Calculated properties

HISS run on Si dangling bond (backed by three C) with P in place of the Si near the interface of nitrided SiO2 on the polar faces of 4H-SiC, 0.7 Å deep on the 4H-SiC side of interface 1, nitrided SiO2/Si-face 4H-SiC(0001) (remark: one site in one model; the same calculation in HSE06 missed its lab check) finished: Et − Ev (+2/+1), 4H-SiC = 0.01 eV, Et − Ev (+1/0), 4H-SiC = 1.03 eV